compound & system & measured & functional & lattice parameter a [Å] & unit-cell parameter b [Å] & c-axis length [Å] & crystal density [g cm⁻³] & average nearest-neighbor distance ⟨d$_{NN}$⟩ [Å] & minimum first-shell distance around In [Å] \\
\hline
monoclinic InSe & +1.5% (010) biaxial strain & unstrained InSe (rhombohedral, R3m): density 5.59 g/cm³ & PBE+D3(BJ) & 12.07 & 4.101 & 4.570 & 6.086 & 2.711 & 2.711 \\